{"formula": "loss of one O atom from adsorbed MoOF₄ to the Mo(321) surface, leaving MoF₄* and O*", "xc": "harmonic transition-state theory on optB88-vdW//rev-vdW-DF2", "remark": "the same calculation in rev-vdW-DF2 missed its lab check on barriers; it probably has a faster way to split; no saddle, as the path falls straight to the products", "log₁₀ of the forward rate constant kf (s⁻¹) at 200 °C": 11.2, "log₁₀ of the forward rate constant kf (s⁻¹) at 300 °C": 11.4, "log₁₀ of the forward rate constant kf (s⁻¹) at 400 °C": 11.6, "common logarithm of the rate constant of the back reaction in s⁻¹ per site, at 300 °C and unit coverages": 2.0, "common logarithm of the reaction probability per molecule striking the surface from the gas at 300 °C": 0.0}
{"formula": "the reaction Ru(dmbd)(CO)2* → Ru(CO)2* + dmbd* on Ru(10-15)", "case": "dmbd: 2,3-dimethylbutadiene", "xc": "harmonic transition-state theory on optB88-vdW//rev-vdW-DF2", "remark": "the same calculation in rev-vdW-DF2 missed its lab check on barriers; a bond is so stretched that an adsorbate may be little more than its pieces", "log₁₀ of the forward rate constant kf (s⁻¹) at 200 °C": 7.5, "log₁₀ of the forward rate constant kf (s⁻¹) at 300 °C": 8.3, "log₁₀ of the forward rate constant kf (s⁻¹) at 400 °C": 8.9}
{"formula": "reaction Me-amd* + HI* → HMe-amd* + I* on Rh(111)", "case": "HMe-amd: N,N'-dimethylacetamidine, Me-amd: N,N'-dimethylacetamidinate", "xc": "harmonic transition-state theory on optB88-vdW//rev-vdW-DF2", "remark": "the same calculation in rev-vdW-DF2 missed its lab check on barriers", "base-10 logarithm of the per-site forward rate constant in s⁻¹ at 200 °C and unit coverages": 9.5, "base-10 logarithm of the per-site forward rate constant in s⁻¹ at 300 °C and unit coverages": 9.9, "base-10 logarithm of the per-site forward rate constant in s⁻¹ at 400 °C and unit coverages": 10.1, "common logarithm of the rate constant of the back reaction in s⁻¹ per site, at 300 °C and unit coverages": -2.3}